formula  symmetry  case  method  average nearest-neighbour interatomic distance [Å]  film thickness measured between the outermost atomic centers [Å]  separation of the closest pair of atoms [Å]
hcp Cu  P63/mmc  (0001) surface, 10.3 Å film  DFT-r2SCAN  2.523  8.230  2.522